IrCu5 in R-3m, at 3 GPa | PBE | density of states within about 0.2 eV of the Fermi level 0.577 states/eV per atom
B2 MgY in Pm-3m, No. 221 | WC | density of states within about 0.2 eV of the Fermi level 1.242 states/eV per atom | mean Fermi velocity 2.912 10⁵ m/s